We ran ωB97M-V//ωB97X-D3(BJ) on the gas-phase dissociation TeH(SiH3)⁺ → Te(SiH3) + H⁺ (remark: not checked against measurements) and found that its reaction energy for dissociation at 0 K is 7.65 eV.
We ran ωB97M-V//ωB97X-D3(BJ) on the gas-phase reaction BCl(NH3)⁻ (weakly bound complex) → B(NH3) + Cl⁻ (remark: not checked against measurements; the ion is at best metastable; a dipole-bound anion wouldn't show in this basis) and found that its reaction energy for dissociation at 0 K is 1.31 eV.
When the gas-phase dissociation InMe(OEt)⁻ → InMe + OEt⁻ is calculated with ωB97M-V//ωB97X-D3(BJ) (remark: not checked against measurements), the reaction energy for dissociation at 0 K is 1.99 eV.
We ran ωB97M-V//ωB97X-D3(BJ) on the gas-phase dissociation CF2CFCF2⁺ → CF2=C=CF2⁺ + F (parent molecule: pentafluoroallyl radical) (remark: not checked against measurements) and found that its reaction energy for dissociation at 0 K is 5.08 eV.
When the gas-phase dissociation GaH2(NEt2)⁺ → GaH(NEt2) + H⁺ is calculated with ωB97M-V//ωB97X-D3(BJ) (remark: not checked against measurements), the reaction energy for dissociation at 0 K is 9.23 eV.
When the gas-phase reaction CFClBr⁻ → CFBr⁻ + Cl is calculated with ωB97M-V//ωB97X-D3(BJ) (remark: not checked against measurements), the reaction energy for dissociation at 0 K is 3.50 eV.
We ran ωB97M-V//ωB97X-D3(BJ) on the F⁻ + MoF2Cl2 dissociation channel of isolated MoF3Cl2⁻ (remark: not checked against measurements) and found that its reaction energy for dissociation at 0 K is 4.05 eV.
We ran ωB97M-V//ωB97X-D3(BJ) on formation of the F⁺ fragment ion from gaseous GaHFCl⁺ by neutral loss of GaHCl (remark: not checked against measurements) and found that its reaction energy for dissociation at 0 K is 11.39 eV.
We ran ωB97M-V//ωB97X-D3(BJ) on the unimolecular decomposition of the isolated Ru(CO)4(PH3) cation to Ru(CO)4 + PH3⁺ (remark: not checked against measurements) and found that its reaction energy for dissociation at 0 K is 4.14 eV.
When the gas-phase dissociation Cu(acac)(CNMe)⁻ → Cu(CNMe) + acac⁻ (CNMe: methyl isocyanide, acac: acetylacetonato) is calculated with ωB97M-V//ωB97X-D3(BJ) (remark: not checked against measurements; the ion is at best metastable; a dipole-bound anion wouldn't show in this basis), the reaction energy for dissociation at 0 K is 1.68 eV.
When the gas-phase dissociation AlH(NiPr2)⁻ → AlH + NiPr2⁻ is calculated with ωB97M-V//ωB97X-D3(BJ) (remark: not checked against measurements), the reaction energy for dissociation at 0 K is 2.71 eV.
We ran ωB97M-V//ωB97X-D3(BJ) on the gas-phase dissociation GeMe(vinyl)⁺ → Ge(vinyl)⁺ + CH3 (remark: not checked against measurements) and found that its reaction energy for dissociation at 0 K is 1.68 eV.
When the gas-phase dissociation Si(OMe)(OEt)⁻ → Si(OEt) + OCH3⁻ is calculated with ωB97M-V//ωB97X-D3(BJ) (remark: not checked against measurements; more diffuse functions might bind the anion more; the ion is at best metastable), the reaction energy for dissociation at 0 K is 3.01 eV.
We ran ωB97M-V//ωB97X-D3(BJ) on the gas-phase unimolecular decomposition of the WF5(NCO) cation to the WF5 cation and neutral NCO (remark: not checked against measurements) and found that its reaction energy for dissociation at 0 K is 1.48 eV.
We ran ωB97M-V//ωB97X-D3(BJ) on the gas-phase reaction AsClBr2⁻ → AsClBr⁻ + Br (remark: not checked against measurements; a ground state's spin is unsure) and found that its reaction energy for dissociation at 0 K is 2.60 eV.
We ran ωB97M-V//ωB97X-D3(BJ) on the reaction HfCl4(PH3)⁺(g) → HfCl3(PH3)⁺(g) + Cl(g) (remark: not checked against measurements) and found that its reaction energy for dissociation at 0 K is 1.50 eV.